Calculated properties

Within DFT (PBEsol), Hf2ZrTiO8 (Cm) (-1.5% uniaxial strain along [001]) (remark: doubtful) is found to have a directional harmonic mean hole mass ⟨1/m_h*⟩⁻¹ of 3.362 m_e.

demicheleite-(Cl) (bismuth sulfochloride) (under biaxial strain of -0.5% in the (001) plane) was studied in PBE+D3(BJ), where its directional harmonic mean hole mass ⟨1/m_h*⟩⁻¹ equals 0.768 m_e, its strain energy equals 0.172 meV per atom and its direction-averaged in-plane stress σ_ip (positive for tension) equals -0.189 GPa.